Simulation summary

crystal, symmetry, system, theory, remark, result
Hf2ZrBa3O9, P4/mmm, -, GGA-PBEsol, doubtful, direction-averaged hole mass mh (harmonic mean) 1.205 m0
LaSbSc2O6, R32, -, GGA-PBE, -, direction-averaged hole mass mh (harmonic mean) 1.550 m0
InScY2N4, R3m, -, GGA-PBEsol, -, direction-averaged hole mass mh (harmonic mean) 0.423 m0
SiGe5N8, Pm, biaxially strained by +2% in the (001) plane, GGA-PBE, doubtful, direction-averaged hole mass mh (harmonic mean) 1.425 m0; strain energy 9.932 meV atom⁻¹
ScLaB2O6, R-3, -0.75% [11-20] uniaxial strain, GGA-PBEsol, doubtful, direction-averaged hole mass mh (harmonic mean) 1.778 m0
Ti2La3N3O4, I-4m2, "-4.5% biaxial strain parallel to (001), zero out-of-plane strain", GGA-PBE, -, direction-averaged hole mass mh (harmonic mean) 0.630 m0; strain energy 77.33 meV atom⁻¹; average in-plane stress (σxx + σyy)/2 (tensile > 0) -22.67 GPa
Zn2SSe, P3m1, biaxially strained by -0.5% in the (0001) plane, PBE+U, -, direction-averaged hole mass mh (harmonic mean) 0.361 m0; strain energy 0.454 meV atom⁻¹; average in-plane stress (σxx + σyy)/2 (tensile > 0) -0.662 GPa
MgGeO3 ilmenite, -, under 2.5 GPa, r²SCAN, -, direction-averaged hole mass mh (harmonic mean) 2.021 m0
Ge8SSe4Te3, Pm, +4.5% [010] uniaxial strain, LDA, -, direction-averaged hole mass mh (harmonic mean) 0.417 m0
Sb8Se6Te5S, -, "atomically thin sheet, strained +2% along both in-plane axes", GGA-PBE, doubtful, direction-averaged hole mass mh (harmonic mean) 0.264 m0
Sn2GeSi3N8, C2, -0.8% biaxial strain in the (001) plane, GGA-PBE, doubtful, direction-averaged hole mass mh (harmonic mean) 1.469 m0
Pb3GeO4, Cm, at 3 GPa, rev-vdW-DF2, doubtful, direction-averaged hole mass mh (harmonic mean) 0.635 m0
SnGeSSe, Pm, "+2% biaxial strain parallel to (001), zero out-of-plane strain", rev-vdW-DF2, -, direction-averaged hole mass mh (harmonic mean) 0.502 m0; strain energy 4.833 meV atom⁻¹; average in-plane stress (σxx + σyy)/2 (tensile > 0) 1.619 GPa
SnSi7C8, Cm, "uniaxial [001] strain of -4.5%, laterally clamped", LDA, -, direction-averaged hole mass mh (harmonic mean) 1.162 m0
NbPb2AlO6, Pmm2, -, GGA-PBEsol, -, direction-averaged hole mass mh (harmonic mean) 0.459 m0
Ge4SnSiN8, R3m, -, revPBE, -, direction-averaged hole mass mh (harmonic mean) 0.739 m0
Cs6O2BrI, P4/mmm, -, GGA-PBE, -, direction-averaged hole mass mh (harmonic mean) 0.930 m0
SiCO4, P2, -, GGA-PBE, -, direction-averaged hole mass mh (harmonic mean) 3.944 m0
Zn4S3Se, Pm, +1.5% [001] uniaxial strain, GGA-PBEsol, -, direction-averaged hole mass mh (harmonic mean) 0.375 m0; strain energy 1.155 meV atom⁻¹; axial stress under uniaxial loading (tensile positive) 1.347 GPa
GeSi2O6, C222, +1.5% [010] uniaxial strain, GGA-PBEsol, doubtful, direction-averaged hole mass mh (harmonic mean) 3.362 m0
zinc-blende SiSn, -, -, GGA-PBE, -, direction-averaged hole mass mh (harmonic mean) 0.061 m0
HfHgCu2S4, I-42m, -, LDA, doubtful, direction-averaged hole mass mh (harmonic mean) 1.037 m0
MgNa2F4, I4/mmm, -, GGA-PBEsol, -, direction-averaged hole mass mh (harmonic mean) 3.284 m0; G_VRH 32.75 GPa; Hill Young's modulus EH 82.95 GPa; elastic tensor component C11 123.0 GPa; elastic tensor component C12 21.35 GPa
Zn5CdS6, P3m1, -, GLLB-SC, -, direction-averaged hole mass mh (harmonic mean) 0.650 m0